formula & space group & functional & result \\
\hline
Sr-Ca-Sn compound SrCaSn & Pnma & HSE & calculated least direct gap 0.65 eV; calculated band gap with spin-orbit coupling 0.61 eV \\
magnesium titanium niobium oxide (Mg$_{4}$Ti$_{5}$NbO$_{16}$) & P1 & r2SCANh & calculated least direct gap 1.33 eV; density 3.96 g/cm³; energy above competing phases 61 meV/atom \\
Rb3In2Sb3 & Cmcm & r²SCAN & calculated least direct gap 0.22 eV; calculated band gap with spin-orbit coupling 0.17 eV \\
lanthanum gallium zirconium oxide (La$_{7}$Ga$_{16}$ZrO$_{36}$) & P1 & HSEsol & calculated least direct gap 1.79 eV; density 6.07 g/cm³; energy above competing phases 83 meV/atom \\